Computed values

| Formula | Symmetry | Theory | Result |
|---|---|---|---|
| Rb2AgIrCl6 | I4/m, #87 | HSE06 | calculated smallest direct gap 2.526 eV; shear modulus (Hill average) 6.14 GPa; Young's modulus (Hill average) 17.14 GPa; elastic constant C11 44.26 GPa; elastic constant C12 21.63 GPa; elastic constant C13 23.59 GPa |
| AlGa3P2Bi2 | C2, #5 | r2SCAN | formation energy -0.24 eV/atom |